Calculated properties

a-InGaZnO4 (low density, 4.75 g/cc), Zn atom (bonded to 3 O; 3.28 Å from the defect) at an O vacancy (charge +2; the missing O was bonded to 1 In and 2 Ga; nearest metals In at 2.5 Å, Ga at 2.6 Å, Ga at 2.8 Å, Zn at 3.3 Å and Zn at 3.3 Å) by LAK on r2SCAN geometries (remark: such values missed their lab check; a learned potential made the glass) → ⁶⁷Zn NQCC (C_Q) 52.2 MHz
amorphous multicomponent oxide with In, Ga and Zn cations in a mole ratio of 2:2:1, Zn atom (bonded to 5 O; 2.91 Å from the defect) at interstitial H (charge -1; as a hydroxyl; nearest metals Ga at 2.3 Å, Ga at 2.8 Å, In at 2.9 Å, Zn at 2.9 Å and In at 3.3 Å) by DFT-r2SCAN (remark: such values missed their lab check; a learned potential made the glass; metals trap two of the electrons, and in HSE06 such forms are almost never as stable as charge +1; includes a lasting rearrangement of the glass) → ⁶⁷Zn NQCC (C_Q) -20.1 MHz, electric field gradient asymmetry parameter 0.89
amorphous multicomponent oxide with In, Ga and Zn cations in a mole ratio of 4:2:3, Zn atom (bonded to 5 O at 1.96 to 2.16 Å), quenched structure 4, no defects by DFT-r2SCAN (remark: such values missed their lab check; a learned potential made the glass) → ⁶⁷Zn NQCC (C_Q) -24.1 MHz, electric field gradient asymmetry parameter 0.41
amorphous In-Ga-Zn oxide (In:Ga:Zn = 1:3:6), Zn atom (bonded to 4 O at 1.91 to 2.15 Å), defect-free, quenched sample 2 by DFT-r2SCAN (remark: such values missed their lab check; a learned potential made the glass) → ⁶⁷Zn NQCC (C_Q) 48.5 MHz, electric field gradient asymmetry parameter 0.48
amorphous multicomponent oxide with In, Ga and Zn cations in a mole ratio of 1:1:4, Zn atom (with a share of the trapped electrons; neighbours O at 1.92 and 1.97 Å; nearest metal Zn at 2.39 Å; 1.49 Å from the defect) at an O vacancy (charge 0; the missing O was bonded to 4 Zn; nearest metals Zn at 1.5 Å, Zn at 1.8 Å, Zn at 1.9 Å, Zn at 2.8 Å and Zn at 3.3 Å) by HSE06 on r2SCAN geometries (remark: such values missed their lab check; a learned potential made the glass) → ⁶⁷Zn NQCC (C_Q) 38.2 MHz, electric field gradient asymmetry parameter 0.66
amorphous In-Ga-Zn oxide (In:Ga:Zn = 2:3:1), Zn atom (bonded to 5 O; 2.77 Å from the defect) at interstitial H (charge +1; as a hydroxyl; nearest metals Ga at 2.4 Å, Zn at 2.8 Å, In at 2.8 Å, In at 3.4 Å and In at 3.5 Å) by LAK on r2SCAN geometries (remark: such values missed their lab check; a learned potential made the glass) → ⁶⁷Zn NQCC (C_Q) -33.7 MHz
amorphous GaZnO_x (Ga/Zn = 1/2), Zn atom (bonded to 4 O; 3.98 Å from the defect) at interstitial H (charge -1; as H on metal; nearest metals Zn at 1.6 Å, Zn at 1.8 Å, Ga at 2.8 Å, Ga at 2.9 Å and Ga at 3.1 Å) by HSE06 on r2SCAN geometries (remark: such values missed their lab check; a learned potential made the glass; usually not the lowest form at this charge) → ⁶⁷Zn NQCC (C_Q) 23.6 MHz
amorphous InZnO_x (In/Zn = 1/1), Zn atom (bonded to 4 O; 3.73 Å from the defect) at an O vacancy (charge +2; the missing O was bonded to 2 In and 1 Zn; nearest metals In at 2.0 Å, In at 2.1 Å, Zn at 2.8 Å, Zn at 3.3 Å and Zn at 3.5 Å) by DFT-r2SCAN (remark: such values missed their lab check; a learned potential made the glass) → ⁶⁷Zn NQCC (C_Q) -17.5 MHz, electric field gradient asymmetry parameter 0.47
amorphous InZnO_x (In/Zn = 1/3), Zn atom (bonded to 5 O; 3.78 Å from the defect) at an O vacancy holding one H (charge -1; as H on metal; the missing O was bonded to 2 In and 2 Zn; nearest metals Zn at 1.8 Å, In at 2.0 Å, In at 2.3 Å, Zn at 2.4 Å and Zn at 3.3 Å) by LAK on r2SCAN geometries (remark: such values missed their lab check; a learned potential made the glass; it may ionize in a larger cell; metals trap two of the electrons, and in HSE06 such forms are almost never as stable as charge +1) → ⁶⁷Zn NQCC (C_Q) -20.1 MHz
amorphous multicomponent oxide with In, Ga and Zn cations in a mole ratio of 2:1:1, Zn atom (bonded to 5 O; to 4 O without the defect; 2.99 Å from the defect) at an O vacancy (charge +2; the missing O was bonded to 2 In and 1 Ga; nearest metals In at 2.2 Å, Ga at 2.7 Å, Zn at 2.7 Å, In at 2.7 Å and Zn at 3.0 Å) by LAK on r2SCAN geometries (remark: such values missed their lab check; a learned potential made the glass) → ⁶⁷Zn NQCC (C_Q) 22.9 MHz
amorphous multicomponent oxide with In, Ga and Zn cations in a mole ratio of 1:1:2, Zn atom (bonded to 4 O; 3.42 Å from the defect) at interstitial H (charge +1; as a hydroxyl; nearest metals Ga at 2.3 Å, Zn at 2.4 Å, Zn at 2.5 Å, Zn at 2.6 Å and In at 3.1 Å) by LAK on r2SCAN geometries (remark: such values missed their lab check; a learned potential made the glass) → ⁶⁷Zn NQCC (C_Q) -24.9 MHz
amorphous Ga-Zn oxide (Ga:Zn = 1:5), Zn atom (bonded to 3 O; 3.89 Å from the defect) at an O vacancy holding one H (charge +1; as H on metal; the missing O was bonded to 4 Zn; nearest metals Zn at 1.7 Å, Zn at 2.1 Å, Zn at 2.8 Å, Zn at 3.2 Å and Zn at 3.6 Å) by LAK on r2SCAN geometries (remark: such values missed their lab check; a learned potential made the glass; includes a lasting rearrangement of the glass) → ⁶⁷Zn NQCC (C_Q) 51.8 MHz